First-principles data

Within r2SCAN, hexagonal Ti₄SiC₂S in P6̄m2 is found to have an elastic constant C11 of 335 GPa, an elastic constant C12 of 88.5 GPa, an elastic constant C13 of 103 GPa, an elastic constant C33 of 358 GPa and an elastic constant C44 of 156 GPa.

Within r²SCAN+U, monoclinic SrMn₆O₁₂ in C2/m is found to have an elastic constant C11 of 209 GPa, an elastic constant C12 of 74.6 GPa, an elastic constant C13 of 105 GPa, an elastic constant C22 of 327 GPa, an elastic constant C23 of 106 GPa and an elastic constant C33 of 211 GPa.

Ba4Sr4Mg in I4/m was studied in r2SCAN, where its elastic constant C16 equals -0.4 GPa.

Ni2RhGe in Fmmm was studied in r2SCAN, where its elastic constant C44 equals 79.1 GPa, its elastic constant C55 equals 107 GPa and its elastic constant C66 equals 105 GPa.